DFT results

Within PBEsol at r²SCAN's lattice, Te on Si's site next to interstitial H in diamond cubic Si (Fd-3m) (charge +1, C3v symmetry, local vibrational mode: the 2nd highest of 2, a bend or wag of H across its bond to Si, 2-fold degenerate) is found to have a harmonic wavenumber (64-site cell, one k-point) of 751 cm-1.
Within PBEsol at r²SCAN's lattice, a pair made of F at the O position and P at the Si position in α-quartz SiO2 (charge 0, C1 symmetry, local vibrational mode: the highest of 3, mostly of atoms other than the defect's P and F, in a phonon gap) (remark: its lab check passed, but had no case like this) is found to have a harmonic wavenumber of 938 cm-1.